First-principles data

r²SCAN run on BiO8Sc2Ta (Cmmm) finished: mean Bi Bader volume = 12.7 Å^3, mean Sc Bader volume = 8.4 Å^3, mean Ta Bader volume = 9.1 Å^3, mean O Bader volume = 13.7 Å^3
r2SCAN+rVV10 run on AsBiS3 (Pnma) finished: mean Bi Bader volume = 22.8 Å^3, mean As Bader volume = 16.7 Å^3, mean S Bader volume = 26.0 Å^3